DFT results

At the PBEsol level, perovskite SrTiO3 with 1 Y for Ti and 1 F for O in 8 formula units (lowest arrangement found, stress-free, space group P1, pseudocubic axes a ≤ b ≤ c) (remark: not checked against measurements; the cell is polar, so this may be a frozen ferroelectric's response; omits the quantum motion that keeps real SrTiO3 non-polar; includes local shifts around the defects) shows an ionic polarization from formal charges of 21.5 μC/cm².
According to LDA, rutile TiO2 with 1 Mg for Ti and 1 O vacancy in 8 formula units (lowest arrangement found, (110) film at -2% biaxial strain, space group Cm, the ideal rutile cell's axes a ≤ b) (remark: not checked against measurements; for one orientation of the dopants; the cell is polar, so this may be a frozen ferroelectric's response; undoped rutile TiO2 comes out much too soft; includes local shifts around the defects) has an ionic polarization from formal charges of 15.8 μC/cm².
According to LDA, a periodic (110) heterostructure of alternating SrTiO3 and BaTiO3 perovskite layers (2 and 2 cation planes in turn, stress-free, space group Pc, pseudocubic axes a ≤ b) (remark: not checked against measurements; the cell is polar, so this may be a frozen ferroelectric's response; omits the quantum motion that keeps real SrTiO3 non-polar) has an ionic polarization from formal charges of 13.2 μC/cm².
According to PBEsol, C-doped rutile TiO2 (1 C replacing Ti in 8 formula units) (stress-free, space group Cm, the ideal rutile cell's axes a ≤ b) (remark: not checked against measurements; the cell is polar, so this may be a frozen ferroelectric's response; undoped rutile TiO2 comes out much too soft; includes local shifts around the defects) has an ionic polarization from formal charges of 31.5 μC/cm².
At the r2SCAN+rVV10 level, rutile-structured TiO2 with 1 gadolinium substituted for titanium and 1 interstitially incorporated hydrogen per 8 formula units (lowest-energy config. found, stress = 0, SG P1, ideal rutile axes, a ≤ b) (remark: not checked against measurements; the cell is polar, so this may be a frozen ferroelectric's response; undoped rutile TiO2 comes out much too soft; includes local shifts around the defects) shows an ionic polarization from formal charges of 18.4 μC/cm².
According to r2SCAN+rVV10, rutile TiO2 with 2 Al_Ti and 1 V_O per 8-f.u. cell (energetically preferred among sampled configurations, (110) thin film coherent with MoO2, P1 structure, axes a ≤ b of the rutile parent cell) (remark: not checked against measurements; the cell is polar, so this may be a frozen ferroelectric's response; undoped rutile TiO2 comes out much too soft; includes local shifts around the defects) has an ionic polarization from formal charges of 11.5 μC/cm².
At the PBEsol level, Ce-doped rutile TiO2 (4 Ce replacing Ti in 8 formula units) (single SQS, zero stress, space group P1, ideal rutile axes with a ≤ b) (remark: not checked against measurements; the rutile cell is partly reconstructed; the cell is polar, so this may be a frozen ferroelectric's response; undoped rutile TiO2 comes out much too soft; includes local shifts around the defects) shows an ionic polarization from formal charges of 23.0 μC/cm².
At the r2SCAN+rVV10 level, rutile TiO2 with 2 B_Ti and 1 V_O per 8-f.u. cell (lowest-energy config. found, stress = 0, SG P1, ideal rutile axes, a ≤ b) (remark: not checked against measurements; the rutile cell is probably only metastable; the cell is polar, so this may be a frozen ferroelectric's response; undoped rutile TiO2 comes out much too soft; includes local shifts around the defects) shows an ionic polarization from formal charges of 45.0 μC/cm².
At the r2SCAN+rVV10 level, TiO2:Be,W (rutile, 1 Be_Ti + 1 W_Ti in 8 f.u.) (lowest-energy config. found, stress = 0, SG P1, ideal rutile axes, a ≤ b) (remark: not checked against measurements; the rutile cell is partly reconstructed; the cell is polar, so this may be a frozen ferroelectric's response; undoped rutile TiO2 comes out much too soft; includes local shifts around the defects) shows an ionic polarization from formal charges of 20.8 μC/cm².
According to PBEsol, perovskite SrTiO3:Ca (4 Ca_Sr per 8 f.u.) (one quasi-random cell, (001) film clamped to the lattice of SrMoO3, space group Pm, pseudocubic axes a ≤ b) (remark: not checked against measurements; the perovskite cell's tilts and polarity may come from its cation order; for one orientation of the dopants; the cell is polar, so this may be a frozen ferroelectric's response; omits the quantum motion that keeps real SrTiO3 non-polar; includes local shifts around the defects) has an ionic polarization from formal charges of 38.3 μC/cm².
At the LDA level, a rutile TiO2/ZrO2 (100) superlattice (2 and 1 cation planes in turn, stress-free, space group Pnn2, the ideal rutile cell's axes) (remark: not checked against measurements; the rutile cell can't hold a distortion that may lower it; the cell is polar, so this may be a frozen ferroelectric's response; undoped rutile TiO2 comes out much too soft) shows an ionic polarization from formal charges of 19.0 μC/cm².
According to PBEsol, rutile TiO2 with 2 Al_Ti and 1 V_O per 16-f.u. cell (most stable ordering identified (Cm), optimized at zero stress, undistorted rutile axes labeled so that a ≤ b) (remark: not checked against measurements; functionals disagree on whether it's polar; the cell is polar, so this may be a frozen ferroelectric's response; undoped rutile TiO2 comes out much too soft; includes local shifts around the defects) has an ionic polarization from formal charges of 10.4 μC/cm².
According to r2SCAN+rVV10, a perovskite SrTiO3 supercell of 4 formula units with 1 Ti replaced by Ga and another 1 by Nb (lowest-energy config. found, stress = 0, SG P4, pseudocubic a ≤ b ≤ c) (remark: not checked against measurements; functionals disagree on whether it's polar; the cell is polar, so this may be a frozen ferroelectric's response; omits the quantum motion that keeps real SrTiO3 non-polar; includes local shifts around the defects) has an ionic polarization from formal charges of 4.0 μC/cm².
At the LDA level, the Ruddlesden-Popper phase Sr2TiO4 (+2% biaxially strained (001) film, I4/mmm structure, axes as in the high-symmetry RP parent cell, a ≤ b) (remark: not checked against measurements; functionals disagree on whether it's polar) shows an ionic polarization from formal charges of 0.0 μC/cm².
At the PBEsol level, a rocksalt SrO/BaO (110) superlattice (P4mm phase, stress-free 1/1 cation-layer sequence, a ≤ b along the pseudocubic axes) (remark: not checked against measurements; functionals disagree on how polar it is; the cell is polar, so this may be a frozen ferroelectric's response) shows an ionic polarization from formal charges of 11.0 μC/cm².
At the r2SCAN+rVV10 level, (Al, Cl) co-doped rutile TiO2 with 1 Al replacing Ti and 1 Cl replacing O in 8 formula units (most stable ordering identified (Cm), optimized at zero stress, undistorted rutile axes labeled so that a ≤ b) (remark: not checked against measurements; the cell is polar, so this may be a frozen ferroelectric's response; undoped rutile TiO2 comes out much too soft; includes local shifts around the defects) shows an ionic polarization from formal charges of 23.8 μC/cm².
According to r2SCAN+rVV10, perovskite CaTiO3 with 1 Sn for Ti in 8 formula units (stress-free, space group P1, pseudocubic axes a ≤ b ≤ c) (remark: not checked against measurements; functionals disagree on how polar it is; the cell is polar, so this may be a frozen ferroelectric's response; includes local shifts around the defects) has an ionic polarization from formal charges of 5.5 μC/cm².
At the LDA level, Ruddlesden-Popper-type Sr2TiO4 with 2 K and 2 Ta substituting for Sr and Ti, respectively, per 4 formula units (lowest arrangement found, stress-free, space group P4mm, the ideal Ruddlesden-Popper cell's axes a ≤ b) (remark: not checked against measurements; functionals disagree on whether it's polar; the cell is polar, so this may be a frozen ferroelectric's response; its symmetry isn't settled; includes local shifts around the defects) shows an ionic polarization from formal charges of 3.3 μC/cm².
At the LDA level, perovskite SrTiO3:Zr (1 Zr_Ti per 4 f.u.) (coherent epitaxial (001) film on LaNiO3 substrate, space group P4, axes a_pc ≤ b_pc) (remark: not checked against measurements; for one orientation of the dopants; the cell is polar, so this may be a frozen ferroelectric's response; omits the quantum motion that keeps real SrTiO3 non-polar; includes local shifts around the defects) shows an ionic polarization from formal charges of 15.0 μC/cm².
According to r2SCAN+rVV10, perovskite SrTiO3 with 1 Sr replaced by La and 1 Ti by Al in a supercell of 4 formula units (lowest arrangement found, (111) film clamped to the lattice of SrRuO3, space group P1, pseudocubic axes a ≤ b ≤ c) (remark: not checked against measurements; functionals disagree on how polar it is; for one orientation of the dopants; the cell is polar, so this may be a frozen ferroelectric's response; omits the quantum motion that keeps real SrTiO3 non-polar; includes local shifts around the defects) has an ionic polarization from formal charges of 3.1 μC/cm².
At the LDA level, perovskite SrTiO3 with 1 Y for Sr and 1 Al for Ti in 8 formula units (one quasi-random cell, stress-free, space group P1, pseudocubic axes a ≤ b ≤ c) (remark: not checked against measurements; the cell is polar, so this may be a frozen ferroelectric's response; omits the quantum motion that keeps real SrTiO3 non-polar; includes local shifts around the defects) shows an ionic polarization from formal charges of 9.3 μC/cm².
At the PBEsol level, a periodic (110) heterostructure of alternating SrTiO3 and BaTiO3 perovskite layers (1 and 3 cation planes in turn, stress-free, space group Pm, pseudocubic axes a ≤ b) (remark: not checked against measurements; the cell is polar, so this may be a frozen ferroelectric's response; omits the quantum motion that keeps real SrTiO3 non-polar) shows an ionic polarization from formal charges of 21.2 μC/cm².
At the PBEsol level, perovskite SrTiO3 with 1 Ti replaced by Sc and 1 O by F in a supercell of 4 formula units (lowest-energy config. found, stress = 0, SG P1, pseudocubic a ≤ b ≤ c) (remark: not checked against measurements; functionals disagree on how polar it is; the cell is polar, so this may be a frozen ferroelectric's response; omits the quantum motion that keeps real SrTiO3 non-polar; includes local shifts around the defects) shows an ionic polarization from formal charges of 5.5 μC/cm².
At the LDA level, TiO2 in the rutile structure ((110) film strained 25% of the way to the lattice of SnO2, space group Ima2, the ideal rutile cell's axes a ≤ b) (remark: not checked against measurements; functionals disagree on whether it's polar; the cell is polar, so this may be a frozen ferroelectric's response; its symmetry isn't settled; undoped rutile TiO2 comes out much too soft) shows an ionic polarization from formal charges of 7.9 μC/cm².